Calculated properties

the reaction H2O2* → OOH* + H* on Ir(111) precovered with 1.9 (Cp) per nm², 1.61 nm² cell; harmonic transition-state theory on r²SCAN+rVV10//rev-vdW-DF2 (remark: the same calculation in rev-vdW-DF2 missed its lab check on clean surfaces' barriers; an adsorbed state may be short-lived; the layer has a lower arrangement that the search missed); log10 of the reverse rate coefficient in s⁻¹ per surface site at 300 °C, for unit coverages of the reacting species: 5.9
vacant Si site near the interface between a SiO$_2$ overlayer and Si$_{0.75}$Ge$_{0.25}$(110) constrained to the in-plane lattice of Si, 6.5 Å from interface 2 on the Si$_{0.75}$Ge$_{0.25}$ side, at a site with 2 Ge and 2 Si nearest neighbours; HISS (remark: one site in one model; one charge is only metastable; the same calculation in HSE06 missed its lab check); ε(+2/+1) − E$_{VBM}$, Si$_{0.75}$Ge$_{0.25}$: -0.25 eV
amorphous In-Ga-Zn-O (In:Ga:Zn = 1:3:2), O atom (bonded to 1 In and 2 Ga at 1.83 to 2.17 Å), defect-free quenched configuration #6; r²SCAN with semicore states (remark: such values missed their lab check; a learned potential made the glass); ¹⁷O NMR quadrupolar coupling parameter C_Q: 4.55 MHz
zinc-blende GaAs [F-43m], Zn on Ga's site next to a vacancy of As, charge +1, spin 1/2, about Cs symmetry, nucleus: Zn with 3 As at 2.39 Å, part of the defect, 4.26 Å from the atom with the most spin; DFT-HSE06 (remark: this charge is never the stable one; the isotropic part lacks core polarization); smallest-magnitude principal value of the ⁶⁷Zn hyperfine tensor: 0.08 MHz; ⁶⁷Zn HFC tensor eigenvalue of intermediate magnitude: 0.19 MHz; largest-magnitude principal value of the ⁶⁷Zn hyperfine tensor: 2.96 MHz
interstitial oxygen near the 4H-SiC(1$\bar{1}$00)/SiO$_2$ interface, bonded to 1 C + 1 Si at q = +2 and to 3 Si at q = -2, 4H-SiC, 1.8 Å from interface 2; DFT-HSE06 (remark: one site in one model; includes a wider rearrangement of the stack; the defect moves or rebonds away from this site; this method missed its lab check); spacing of the (q/q−1) and (q+1/q) charge transition levels, U_eff = ε(q/q−1) − ε(q+1/q), at q = +1: -0.03 eV; spacing of the (q/q−1) and (q+1/q) charge transition levels, U_eff = ε(q/q−1) − ε(q+1/q), at q = 0: 5.62 eV; spacing of the (q/q−1) and (q+1/q) charge transition levels, U_eff = ε(q/q−1) − ε(q+1/q), at q = -1: -3.11 eV
zinc-blende AlP [F-43m], O on P's site, charge +1, O relaxed off the site; HSE06 (partly with r²SCAN force constants) + T-matrix (remark: not checked against measurements; the defect's scattering is probably a little low; a charged defect's resonance can depend on the cell's size); lowest-lying phonon scattering resonance frequency, phase-shift derived, sharp or broad: 6.4 THz
amorphous InGaZnO4 of low density (5.53 g/cm³), O atom (neighbours Ga at 1.83 Å (which has 4 O), Zn at 1.88 Å (4 O), Zn at 1.90 Å (5 O)), defect-free, quenched sample 4, 1 eV broadening, energy scale calibrated to ZnO's measured peak; r²SCAN with a full core hole (remark: such values missed their lab check; a learned potential made the glass); O K-edge absorption onset at a cross section of 0.25 Mb: 532.27 eV; O K-edge absorption centroid position in the 528–548 eV window: 538.95 eV; O K-edge XAS peak position (1st of 3 peaks): 535.2 eV; hν at the 2nd of 3 O K-edge absorption maxima: 543.5 eV; position of the 3rd of 3 oxygen K-edge X-ray absorption peaks: 546.0 eV
F⁻-induced Ti–O bond scission in the TiO$_2$ model cluster Ti(OH)$_3$-OTi(OH)$_3$ in water, 2 additional explicit water molecules, 1 M etchant, pathway in which the metal first binds the incoming group; ωB97M-V/SMD//B3LYP-D4 (remark: this method missed its lab check; includes the metal's uptake of water; the metal may hold too few waters; forms with a further bridge, which can be much lower, were left out); free energy of the pre-reaction complex with respect to the isolated reactants at 25 °C: -8.1 kJ mol⁻¹; ΔG$_{TS1}$ relative to the sum of the isolated reactants (Ti–F bond making, T = 25 °C): 5.7 kJ mol⁻¹; free energy at 25 °C of the intermediate with the bond unbroken and a new non-aqua ligand on the metal centre, relative to the isolated reactants: -30.8 kJ mol⁻¹; relative free energy of TS2 at 25 °C (Ti-O cleavage, separated reactants taken as zero): 10.6 kJ mol⁻¹; Gibbs free energy of the product complex relative to the separated reactants at 25 °C: 3.9 kJ mol⁻¹
NiCl$_2$(10$\bar{1}$4) with one added NiCl$_2$ unit, reaction Ni(Me2amd)* + Cl* → NiCl(Me2amd)(g) (Me2amd = N,N'-dimethylacetamidinate) at the added Ni atom (originally bonded to 4 Cl), surface area of 1.44 nm² per cell; rev-vdW-DF2//r²SCAN+rVV10 (remark: not checked against measurements); energy cost of releasing the etch product from the surface into the gas phase: 1.90 eV
clean Al(111), Si atom (in SiH2; bonded to 2 H, and to 3 Al of the surface) of the adsorbed product of the step SiH2Cl* → SiH2* + Cl* (earlier: SiH2Cl2 dissociates at its bond to Cl), adsorbed at an areal density of 0.91/nm²; r²SCAN+rVV10 (remark: the product may have lower forms); min. Si-H bond distance: 1.49 Å; d$_{max}$(Si–H): 1.57 Å; d$_{min}$(Si_ads–Al_surf): 2.47 Å; largest Si(adsorbate)–Al(surface) bond distance: 2.71 Å; height h above the top non-H atom of the adsorbate-free slab: 1.9 Å
α-cristobalite SiO$_2$(101) with 4.9 ≡Si-OH per nm² (one OH per surface Si bearing it), etch step (*NH)3SiF + HF(g) + HF(g) → (*NH)2SiF2 + *NH2 + HF(g) (HF breaking the Si-N back bond, with a second HF as the proton's relay; NH in place of three of the site's O neighbours), surface area of 1.63 nm² per cell; RPBE//r²SCAN+rVV10 (remark: r2SCAN+rVV10 missed its lab check on barriers; a better way to the gas may need less; a higher saddle may lie on the way; the saddle covers only a later part of the step); overall activation barrier including product desorption (maximum energy increase from any state to a subsequent one): 0.65 eV
amorphous phase of HfAl$_2$O$_5$, reaction Hf-O + NH3 → Hf-NH2 + H-O of one molecule with one Hf-O bond, pre-reaction complex, site: 1.96 Å Hf–O bond selected for low product energy, Hf coordinated by 6 O, leaving O by 2 Hf, angle to the bond 139°; r²SCAN+rVV10 (remark: a learned potential made the glass; other bonds change too); interatomic distance from the attacked Hf center to the leaving-group O: 1.96 Å; interatomic distance from the attacked Hf center to the N of the reacting molecule: 3.50 Å; distance between the attacking molecule's nitrogen and the transferring hydrogen: 1.02 Å; O···H distance (leaving atom to transferred atom): 1.84 Å
Te1 Zn1, vacancy-H pair (v$_{Te}$–H$_{i}$), minimum-energy configuration at every charge state; DFT-HSE06 (remark: not checked against measurements); min eig(P$_{ij}$), elastic dipole tensor, q = +1, E$_F$ − E$_{VBM}$ = 0 (positive for expansion): -5.3 eV; P$_2$ (principal elastic dipole components ordered P$_1$ ≤ P$_2$ ≤ P$_3$, positive = expansive), q = +1, E$_F$ = E$_{VBM}$: 2.6 eV; maximum eigenvalue of the elastic dipole tensor P$_{ij}$ for q = +1 and E$_F$ = E$_{VBM}$ (positive = expansive): 3.3 eV
shorted metal-ferroelectric-metal structure of Pca2_1 HfO$_2$(001) with Mo(110) as top and bottom electrodes, 8 cation planes thick, bcc Mo strained to fit the film, abrupt single-domain model, polarization counted from cubic fluorite, with 1 O removed for each outermost cation at its top interface; r²SCAN+rVV10 (remark: not checked against measurements); difference in average electron barrier height of the two interfaces (polarization up minus down): -0.86 eV; first-order offset voltage applied to the top electrode to make P$_{up}$ and P$_{down}$ equally stable: -0.44 V
aqueous cleavage of the Si-O bond of Si(OH)3-OPO(OH)2 (a cluster model of phosphosilicate glass) by HO2⁻ (keeping its O-O bond), 3 additional explicit H₂O, etchant at 1 mol L⁻¹, associative reaction path; ωB97M-V/C-PCM//B3LYP-D4 (remark: this method missed its lab check); effective activation Gibbs energy at 25 °C (maximum rise above the lowest preceding minimum, reactants included): 69.8 kJ mol⁻¹; log10 of the Eyring rate constant per bond (s⁻¹) at 25 °C and 1 M etchant: 0.6
hydrogen at an interstitial site near the junction of orthorhombic-phase Hf$_{0.5}$Zr$_{0.5}$O$_2$(100) and amorphous SiO$_2$, 6.4 Å from interface 1 in a-SiO$_2$, bonded to 1 O for q = +1 and to 1 Si for q = -1; DFT-r2SCAN (remark: one site in one model; shallow levels aren't counted; its depth differs with its charge); most stable charge state for E$_F$ at the valence band maximum of orthorhombic Hf$_{0.5}$Zr$_{0.5}$O$_2$: 1 e; lowest-energy charge state with the Fermi level at the conduction-band minimum of orthorhombic Hf$_{0.5}$Zr$_{0.5}$O$_2$: -1 e
hafnon (HfSiO$_4$), Si-vacancy pair (Si$_{Hf}$–v$_{O}$), charge +1, spin 1/2, about Cs symmetry, nucleus: Si with 3 O at 1.62 to 1.63 Å, with the most spin; r²SCAN on HSE06 geometries (remark: this charge is never the stable one); Voronoi spin population of the atom: 0.586 electrons
V_P close to the coherent In$_{0.5}$Ga$_{0.5}$P/GaAs(001) heterointerface, In$_{0.5}$Ga$_{0.5}$P strained to GaAs, 6.3 Å from interface 1 on the In$_{0.5}$Ga$_{0.5}$P side, at a site with 2 Ga and 2 In nearest neighbours; DFT-r2SCAN (remark: one site in one model; includes a wider rearrangement of the stack; the same calculation in HSE06 missed its lab check); spacing of the (q/q−1) and (q+1/q) charge transition levels, U_eff = ε(q/q−1) − ε(q+1/q), at q = -2: 0.04 eV
clean Co(0001), reaction AlHMe2 → AlMe2* + H* (dissociative adsorption), A = 0.84 nm² per surface cell; r²SCAN+rVV10 (remark: this method missed its lab check on barriers; no saddle was found); activation energy from the start of the reaction path: 0.00 eV
reaction Ni(CH3CH(CH3)NC(CH3)NC(CH3)CH3)(iPr-amd)* → Ni(iPr-amd)* + CH3CH(CH3)NC(CH3)NC(CH3)CH3* on Al-terminated Ni2Al3(10-11), iPr-amd: N,N'-diisopropylacetamidinate; harmonic transition-state theory on rev-vdW-DF2 (remark: this method missed its lab check on barriers; the saddle has no imaginary mode on a rigid slab); log10(k$_f$/s⁻¹) at 200 °C: 7.8; log10(k$_f$/s⁻¹) at 300 °C: 8.7; log10(k$_f$/s⁻¹) at 400 °C: 9.3; log10 of the reverse rate coefficient in s⁻¹ per surface site at 300 °C, for unit coverages of the reacting species: -4.0
reaction Me-amd* → CH3CNCH3* + CH3N* on Sc/Si-terminated ScSi(010) (axes c < a < b), Me-amd: N,N'-dimethylacetamidinate; RPBE//rev-vdW-DF2 (remark: not checked against measurements); reaction energy at infinite separation of the adsorbed species: 0.98 eV
Al1 Ga1 Sb2 [No. 115], Ru replacing Al, alloy with ordered site occupancies; r²SCAN+rVV10; Ru–Sb nearest-neighbour bond length for charge +1: 2.54 Å; Δr(Ru) from the lattice site, q = +1: 0.07 Å; Ru–Sb nearest-neighbour bond length for charge 0: 2.55 Å; Δr(Ru) from the lattice site, q = 0: 0.07 Å
amorphous In-Ga-Zn oxide (In:Ga:Zn = 1:1:2), O atom (bonded to 1 In and 2 Ga; 3.76 Å from the defect) at interstitial H (charge -1; as H on metal; nearest metals Zn at 1.7 Å, Ga at 1.7 Å, Zn at 2.6 Å, Ga at 3.2 Å and In at 3.3 Å); DFT-r2SCAN (remark: not checked against measurements; a learned potential made the glass; usually not the lowest form at this charge; includes a lasting rearrangement of the glass; without the cell's charged background, about 0.2 eV higher per unit of positive charge; with the core hole its sign may differ); O 1s binding energy shift in the initial-state approximation, relative to the O mean in the pristine film: 0.31 eV; defect-induced initial-state shift in the O 1s binding energy of the same atom: 0.08 eV
Ga-Zn-O in the amorphous phase (Ga:Zn at. ratio 5:1), O atom (neighbours Ga at 1.87 Å (which has 4 O), Ga at 1.88 Å (4 O), Zn at 1.93 Å (4 O); 2.53 Å from the defect) at an O vacancy (charge 0; the missing O was bonded to 2 Ga and 1 Zn; nearest metals Ga at 1.6 Å, Ga at 1.6 Å, Zn at 2.3 Å, Ga at 2.9 Å and Ga at 3.2 Å), broadening = 1 eV, energy calibrated to expt. ZnO peak; r²SCAN with half a core hole (remark: not checked against measurements; a learned potential made the glass); σ$_{peak}$ (O K-edge absorption, 1st of 5 peaks): 1.00 Mb; O K-edge XAS peak cross-section (peak 2 of 5): 1.17 Mb; oxygen K-edge X-ray absorption cross section at peak 3 of 5: 1.09 Mb; O K-edge NEXAFS peak height (absolute cross section, 4th of 5 peaks): 0.65 Mb; O K-edge NEXAFS peak height (absolute cross section, 5th of 5 peaks): 0.48 Mb